## ordered Si0.5Ge0.5O2(100) (space group P21), 4.4 Å film
LDA results
IP: 8.7 eV

## barite-type BaSeO4(100), 9.2 Å film
LAK results
IP: 6.2 eV